DFT results

We ran GGA-PBEsol on CrGe in P213 (remark: without LO-TO splitting) and found that its top zone-centre optical mode is 336 cm-1. When Hf2TiZrO8 in Immm is calculated with DD-RSH-CAM+SOC, the calculated direct band gap is 5.612 eV. We ran rSCAN on RhYSe in F-43m and found that its formation energy per atom is -1.22 eV atom⁻¹. We ran r2SCAN-L on RhRuLaP2 in I-4m2 and found that its density of states within about 0.2 eV of the Fermi energy is 0.432 states/eV per atom. We ran r2SCAN+SOC on Lu2InSe in R-3m and found that its formation energy per atom is -1.14 eV atom⁻¹. When Cd3PbSeTe3 in Pmm2 is calculated with r2SCAN+rVV10, the formation energy per atom is -0.46 eV atom⁻¹. We ran r2SCAN+SOC on Al5Ag3 in P4mm and found that its calculated band gap E_g is 0.00 eV. We ran HSE06 on CuIrMg2N2 in Pmmm and found that its formation energy per atom is -0.11 eV atom⁻¹. When PdCuGa2 in P4/mmm is calculated with GGA-PBEsol, the volume is 13.8 A^3/atom. We ran SG4 on L10 PdAg in P4/mmm (1/1 SL) and found that its volume is 15.5 A^3/atom. We ran r²SCAN on MoTa2Si2 in P4/mbm and found that its volume is 15.2 A^3/atom. When Ga3RhCa in I4mm is calculated with optB88-vdW, the density of states within about 0.2 eV of the Fermi energy is 0.508 states/eV per atom.